DFT-HSE06 predicts that near-interface oxygen vacancy in a-Al2O3/a-InGaZnO4 (d = 0.4 Å from interface 2 into a-Al2O3, first shell 2 Al / 2 In) (remark: one site in one model; one charge is only metastable; includes a wider rearrangement of the stack; not converged with the cell's size; an unsure charge correction; a lower structure may be missing; this method missed its lab check; includes rebonding) has a vertical level above valence band of amorphous InGaZnO4 (charge +1 to +2) of 1.28 eV, a relaxation energy after the vertical transition (charge +1 to +2) of 2.79 eV and a mass-weighted displacement ΔQ between the charge states (+2/+1) of 25.6 amu^½ Å.
DFT-HSE06 predicts that an O vacancy near the interface of amorphous SiO2 on amorphous InGaZnO4 (4.2 Å into the amorphous InGaZnO4 from interface 1, at a site bonded to 1 Ga + 2 In) (remark: one site in one model; a metastable level; the glass itself may hold the carrier; not converged with the cell's size; this method missed its lab check; includes rebonding) has a vertical level above valence band of amorphous InGaZnO4 (charge 0 to +1) of 0.72 eV, a relaxation energy after the vertical transition (charge 0 to +1) of 1.50 eV and a mass-weighted displacement ΔQ between the charge states (+1/0) of 16.0 amu^½ Å.
DFT-HSE06 predicts that near-interface oxygen vacancy in a-HfO2/a-InGaZnO4 (d = 4.1 Å from interface 2 into a-InGaZnO4, first shell 1 Ga / 3 In) (remark: one site in one model; a metastable level; the glass itself may hold the carrier; this method missed its lab check; includes rebonding) has a vertical level above valence band of amorphous InGaZnO4 (charge +1 to 0) of 3.14 eV, a relaxation energy after the vertical transition (charge +1 to 0) of 0.61 eV, a vertical level above valence band of amorphous InGaZnO4 (charge 0 to +1) of 1.62 eV, a relaxation energy after the vertical transition (charge 0 to +1) of 0.91 eV and a mass-weighted displacement ΔQ between the charge states (+1/0) of 4.6 amu^½ Å.